Computed values

crystal; symmetry; system; functional; remark; surface formation energy [J m⁻²]
(10-10) GaAl2P3 surface; P31m; 17.3 Å thin film; optB88-vdW; doubtful: it includes the strain energy of another functional's geometry; 0.95
(110) Mn3Co5Ni2 surface; P4/mmm; 5.2 Å thin film; BEEF-vdW; "not the ground state; doubtful: it includes the strain energy of another functional's geometry"; 1.96
(100) TiTa8 surface; I4/mmm; 19.6 Å thin film; EAM (force field); -; 2.47
IrRhZnSi; F-43m; (110) surface, 6.3 Å film; PET-MAD-S 1.6 (machine-learned potential); -; 1.65
(100) Mo2RuNi surface; I4/mmm; 7.6 Å thin film; PET-OMat-S (machine-learned potential); -; 2.80
MnCu4In; P63mc; (10-10) surface, 4.2 Å film; r2SCAN; -; 1.37
(100) Ni2AuIn surface; I-4m2; 3.8 Å thin film; MACE-MPA-0 (machine-learned potential); -; 1.12
Ba2In3Bi2; C2/m; (100) surface, 5.8 Å film; HSE12s; doubtful: it includes the strain energy of another functional's geometry; 0.34
Hf2N; Pnnm; (010) surface, 8.2 Å film; r2SCAN; -; 2.66
CsRbPb2Bi2; Imm2; (010) surface, 14.0 Å film; r2SCAN; -; 0.19
(001) MgZrRh surface; Pnma; 16.3 Å thin film; PET-MAD-S 1.6 (machine-learned potential); -; 1.99
(101) TiPtAu surface; P4/nmm; 9.3 Å thin film; r2SCAN; -; 2.19
(110) In2PSb surface; I-42d; 6.6 Å thin film; HSE06; -; 0.56
(010) RbHgF2Br surface; P21/m; 9.7 Å thin film; r2SCAN; -; 0.17
(010) Mg2YNi surface; Cmcm; 9.9 Å thin film; SevenNet-l3i5 (machine-learned potential); -; 0.57
(110) MgZnS2 surface; I-42d; 9.8 Å thin film; r2SCAN; -; 0.61
(11-20) LiBa2AgP2 surface; P-6m2; 11.1 Å thin film; N12; doubtful: it includes the strain energy of another functional's geometry; 0.72
BeZnTe2; P3m1; (11-20) surface, 6.2 Å film; MACE-MPA-0 (machine-learned potential); -; 0.22
AuIn8; I4/mmm; (101) surface, 8.2 Å film; LDA; doubtful: it includes the strain energy of another functional's geometry; 0.51
(110) YMoN3 surface; P21/m; 6.0 Å thin film; PBEsol; -; 0.92
(001) cotunnite PbCl2 surface; Pnma; 19.9 Å thin film; LDA; doubtful: it includes the strain energy of another functional's geometry; 0.43
(110) Sc4Zr5 surface; I4/mmm; 20.2 Å thin film; HISS; doubtful: it includes the strain energy of another functional's geometry; 1.16
(100) La3Pd surface; Pnma; 3.6 Å thin film; HISS; doubtful: it includes the strain energy of another functional's geometry; 0.99
(010) Pb2Sn2SeTe3 surface; C2/m; 8.9 Å thin film; PBEsol; -; 0.31